Crystal	Case	Method	Remark	Reaction threshold energy from thermochemistry at 0 K [eV]
the gas-phase dissociative ionization e⁻ + Ga(OH)2 → Ga(OH)⁺ + OH + 2 e⁻	-	B2GP-PLYP-D3(BJ)//ωB97X-D3(BJ)	not checked against measurements	11.73
gas-phase DEA pathway of AlF$_{3}$(CO) with AlF$_{3}$⁻ as the ionic fragment and CO as the neutral fragment	-	PBE0-D3(BJ)//ωB97X-D3(BJ)	not checked against measurements	-0.42
gas-phase dissociative electron attachment e⁻ + InMe(OiPr) → InMe + OiPr⁻	-	ωB97M-V//ωB97X-D3(BJ)	not checked against measurements	0.17
gas-phase dissociative electron attachment e⁻ + isoprene → CH3C(CH2)CCH2⁻ + H	parent molecule: 2-methyl-1,3-butadiene	CCSD(T)//ωB97X-D3(BJ)	not checked against measurements	3.53
the gas-phase dissociative electron attachment e⁻ + TiCpH2 → TiH2 + Cp⁻	-	r²SCAN-D4//ωB97X-D3(BJ)	not checked against measurements	2.33
gas-phase ion-pair formation e⁻ + Ti(OMe)4(OH2) → Ti(OMe)4⁻ + H2O⁺ + e⁻	-	ωB97M-V//ωB97X-D3(BJ)	not checked against measurements	12.32
gas-phase dissociative electron attachment e⁻ + SnH2Ph → SnHPh⁻ + H	-	ωB97M-V//ωB97X-D3(BJ)	not checked against measurements	0.73
gas-phase electron-impact dissociative ionization e + POCl$_{3}$ → PCl$_{3}$⁺ + O + 2e	-	ωB97M-V//ωB97X-D3(BJ)	not checked against measurements	14.96
the gas-phase dissociative electron attachment e⁻ + Te(tBu)2 → Te(tBu) + tBu⁻	-	CCSD(T)//ωB97X-D3(BJ)	not checked against measurements	2.01
dissociative attachment of an electron to an isolated Co(NH$_{2}$) molecule yielding NH$_{2}$⁻ and atomic Co	-	ωB97M-V//ωB97X-D3(BJ)	not checked against measurements; spin-contaminated	2.32
the gas-phase dissociative electron attachment e⁻ + GaCl2(OiPr) → GaCl2 + OiPr⁻	-	ωB97M-V//ωB97X-D3(BJ)	not checked against measurements	1.97
the gas-phase dissociative ionization e⁻ + CHFCl → CFCl⁺ + H + 2 e⁻	-	r²SCAN-D4//ωB97X-D3(BJ)	not checked against measurements	13.23